Calculated properties

| Formula | Symmetry | Case | Method | Result | observed |
|---|---|---|---|---|---|
| indium phosphide (InP) | - | - | WC | computed bandgap 0.3 eV | band gap 1.34 eV (zinc blende, 300 K) |
| MgScAlO$_4$ | R3m | (11$\bar{2}$0) face, slab thickness = 8.2 Å | DFT (PBE) | ionisation energy 5.6 eV | - |
| Sn$_7$Ge | P$\bar{4}$3m | - | DFT-LDA | average volume per atom 32 Å^3/atom | - |
| HfTiSi$_2$O$_8$ | I$\bar{4}$m2 | - | DFT (PBE) | average volume per atom 11 Å^3/atom | - |